Computed values

## bare anatase-phase TiO<sub>2</sub> (101) substrate, surface Ti atom (bonded to 5 O, and to I of the adsorbate; 0.8 Å below the adsorbate-free surface's top heavy atom) beside reacted SiH2I2 (split into H2ISi (on O and Ti) and I (on Ti)), θ = 0.86 nm⁻²
r2SCAN ΔSCF on r2SCAN+rVV10 geometries results
remark: its lab check passed, but had no case like this; other products may be lower; less sure for a transition metal in a compound
initial-state part of the Ti 2p3/2 shift (relative to the substrate's own line): -0.33 eV

## amorphous In-Ga-Zn oxide (In:Ga:Zn = 1:3:6), O atom (bonded to 4 Zn; 3.15 Å from the defect) at interstitial H (charge +1; as a hydroxyl; nearest metals Zn at 2.3 Å, Zn at 2.4 Å, Zn at 2.5 Å, Zn at 2.6 Å and In at 2.8 Å)
HSE06 on r2SCAN geometries results
remark: such values missed their lab check; a learned potential made the glass; includes a lasting rearrangement of the glass
quadrupole coupling C_Q of ¹⁷O: -2.02 MHz

## beta-Ga2O3 (C2/m), Be on Ga's site, on the Ga site with 4 O neighbours at a mean 1.84 Å, net spin 1 μB at charge 0 and 0 μB at charge -1
DD-r2SCAN results
transition level above valence band (0/-1): 2.04 eV
transition level below conduction band (0/-1): 3.50 eV

## zinc oxide, Al on the Zn site neighboring Cu on the Zn site, charge +1, Cs symmetry, local vibrational mode: the 7th highest of 7, in a phonon gap
DFT (r2SCAN) results
remark: its lab check passed, but had no case like this
harmonic wavenumber: 307 cm-1

## clean (110) face of GaAs, reaction NH3(g) → NH2* + H* (dissociative adsorption; NH2 goes to the Ga atom and H to the As atom) at two bonded surface atoms (bare Ga and bare As), 1.35 nm² surface cell
r2SCAN+rVV10 results
remark: this method missed its lab check on barriers
activation barrier (from the adsorbed state): 2.13 eV
transition-state energy (relative to the separated reactants): 0.79 eV
reverse barrier: 1.00 eV

## the aqueous oxidation of the Si-Si bond of Si(SiH3)3-SiH3 (a cluster model of silicon) by H2O2 with HF, 3 further explicit waters, etchant at 1 mol/L, its parts already together, multistep oxidation
ωB97M-V/C-PCM//B3LYP-D4 results
remark: this method missed its lab check; the change with temperature is unreliable
log10 of the Eyring rate per bond in s⁻¹ (80 °C, 1 mol/L of preassociated etchant): -8.1

## formation of Mo(NH<sub>2</sub>)I<sub>3</sub>* and HI* from Mo(NH<sub>2</sub>)(HI)I<sub>3</sub>* on the Mo/N-terminated (001) facet of β-phase Mo<sub>2</sub>N
rev-vdW-DF2 results
remark: this method puts whole depositions too far uphill; the program warned about an electronic state; close to its periodic image, so may depend on the cell's size
reaction energy (each species adsorbed separately): -0.52 eV

## loss of one H atom from adsorbed H<sub>2</sub>O to the Mo(110) surface, leaving OH* and H*, at a PF<sub>3</sub> precoverage of 3.6 per nm², surface cell area 1.12 nm²
harmonic transition-state theory on RPBE//rev-vdW-DF2 results
remark: any barrier to entering the layer is left out
log10 of the reaction probability per collision from the gas (300 °C, if the layer doesn't block it): -0.6

## Co (Fm-3m), (112) surface, unreconstructed, vicinal to (111)
r2SCAN+rVV10 on rescaled PBEsol geometries results
remark: not checked against measurements
work function: 4.69 eV
experimental value: Co (fcc, Fm-3m): work function 5 eV

## polar Pca2₁ phase of HfO<sub>2</sub> with 12.5 cat.% Ce, film orientation (001), biaxial strain -2%, alloy model: one Hf<sub>28</sub>Ce<sub>4</sub>O<sub>64</sub> SQS, domain state: single, tensor axes: 1 = long axis, 3 = P direction from the fluorite reference
DFT (LDA) results
remark: not checked against measurements
piezoelectric constant e33: -0.98 C/m²
piezoelectric constant e31: -0.52 C/m²
piezoelectric constant e32: -1.27 C/m²
piezoelectric constant e15: 0.12 C/m²
piezoelectric constant e24: 0.84 C/m²

## an O vacancy near the interface of HfO2 on Ge(001), 5.7 Å into the amorphous HfO2 from interface 1, the upper (001) face of Ge against HfO2, at a site bonded to 3 Hf
hybrid DFT (HSE06) results
remark: one site in one model
net spin moment (charge state +2): 0.00 μB
shortest distance across the vacancy, Hf-Hf (charge state +2): 3.74 Å

## cassiterite (tin dioxide), Al on the Sn site neighboring Nb on the Sn site, charge +1, spin 1/2, about Cs symmetry, nucleus: Al with 6 O at 1.90 to 2.17 Å, part of the defect, 2.03 Å from the atom with the most spin
hybrid DFT (HSE06) results
remark: the isotropic part lacks core polarization
principal ²⁷Al hyperfine value (smallest in size): -15.0 MHz
principal ²⁷Al hyperfine value (middle in size): -17.9 MHz
principal ²⁷Al hyperfine value (largest in size): -18.1 MHz